{"compound": "single Ir atom adsorbed at the B step edge (triangular microfacet) of Pt(111)", "method": "GGA-PBEsol", "remark": "the same calculation in r2SCAN+rVV10 missed its lab check on metal adatoms; functionals disagree on its spin", "adsorption energy at the step foot, relative to the free atom (negative = bound) [eV]": -6.657}
{"compound": "single In atom adsorbed at the B step edge (triangular microfacet) of Ag(111)", "method": "r²SCAN+rVV10", "remark": "this method missed its lab check on metal adatoms", "adsorption energy at the step foot, relative to the free atom (negative = bound) [eV]": -3.134}